compound	system	method	remark	result
amorphous In-Ga-Zn oxide (In:Ga:Zn = 1:1:2)	O atom (bonded to 2 In, 1 Ga and 1 Zn at 1.85 to 2.30 Å), defect-free, quenched sample 1	HSE06 on r2SCAN geometries	such values missed their lab check; a learned potential made the glass	¹⁷O C_Q 2.91 MHz
amorphous InGaZnO₄ generated with a cooling rate of 3 K/ps	O atom (bonded to 1 In, 1 Ga and 2 Zn; to 1 In and 2 Zn without the defect; 3.60 Å from the defect) at interstitial H (charge +1; as a hydroxyl; nearest metals Ga at 2.3 Å, Ga at 2.7 Å, In at 2.8 Å, Zn at 2.9 Å and In at 3.0 Å)	LAK on r2SCAN geometries	such values missed their lab check; a learned potential made the glass; includes a lasting rearrangement of the glass	¹⁷O C_Q 2.18 MHz
a-In–Ga–Zn–O with cation ratio In:Ga:Zn = 1:1:4	O atom (bonded to 1 In, 1 Ga and 2 Zn at 1.90 to 2.26 Å), sample 2, generated by quenching, no defect introduced	LAK on r2SCAN geometries	such values missed their lab check; a learned potential made the glass	¹⁷O C_Q -3.27 MHz
Ga₂O₃ (amorphous)	O atom (bonded to 3 Ga; 3.50 Å from the defect) at an O vacancy holding two H (charge 0; as two H on metals; the missing O was bonded to 4 Ga; nearest metals Ga at 1.8 Å, Ga at 2.1 Å, Ga at 2.2 Å, Ga at 2.3 Å and Ga at 3.2 Å)	r2SCAN meta-GGA	such values missed their lab check; a learned potential made the glass	¹⁷O C_Q 3.63 MHz; electric field gradient asymmetry parameter 0.51
amorphous oxide of In and Zn in the atomic ratio 2:1	O atom (neighbours Zn at 1.97 Å (which has 4 O), In at 2.20 Å (5 O), In at 2.27 Å (7 O), In at 2.37 Å (6 O); 2.76 Å from the defect) at an O vacancy (charge +2; the missing O was bonded to 3 In; nearest metals In at 2.1 Å, In at 2.6 Å, In at 3.4 Å, In at 3.5 Å and In at 3.5 Å)	HSE06 on r2SCAN geometries	such values missed their lab check; a learned potential made the glass	¹⁷O C_Q -3.00 MHz; electric field gradient asymmetry parameter 0.38
a-In–Ga–Zn–O with cation ratio In:Ga:Zn = 3:2:1	O atom (bonded to 3 In and 1 Ga; 3.35 Å from the defect) at interstitial H (charge -1; as a hydroxyl; nearest metals Zn at 2.5 Å, Ga at 2.5 Å, In at 2.7 Å, In at 2.8 Å and Ga at 3.0 Å)	r2SCAN meta-GGA	such values missed their lab check; a learned potential made the glass; metals trap two of the electrons, and in HSE06 such forms are almost never as stable as charge +1	¹⁷O C_Q -1.76 MHz; electric field gradient asymmetry parameter 0.58
amorphous oxide of In and Ga in the atomic ratio 2:1	O atom (bonded to 3 In; 2.56 Å from the defect) at an O vacancy holding two H (charge +2; as one H on metal and a hydroxyl; the missing O was bonded to 4 In; nearest metals In at 2.1 Å, In at 2.2 Å, In at 2.3 Å, In at 2.6 Å and In at 3.6 Å)	HSE06 on r2SCAN geometries	such values missed their lab check; a learned potential made the glass	¹⁷O C_Q 5.84 MHz
amorphous In-Ga-Zn oxide (In:Ga:Zn = 10:1:1)	O atom (bonded to 3 In; 2.48 Å from the defect) at interstitial H (charge -1; as H on metal; nearest metals In at 2.0 Å, In at 2.0 Å, In at 2.5 Å, In at 3.0 Å and Zn at 3.1 Å)	r2SCAN meta-GGA	such values missed their lab check; a learned potential made the glass; usually not the lowest form at this charge	¹⁷O C_Q 7.07 MHz; electric field gradient asymmetry parameter 0.41